DFT results

Formula  Space group  System  Method  Mean Fermi velocity [10⁵ m/s]  Drude plasma energy (mean over directions) [eV]  Resistivity times mean free path, ρλ (mean over directions) [10⁻¹⁶ Ω m²]  Mean in-plane stress, positive in tension [GPa]
hcp Cd  P63/mmc  +1.5% biaxial strain in the (10-10) plane, other dimensions held  PBEsol  12.96  7.943  11.75  1.917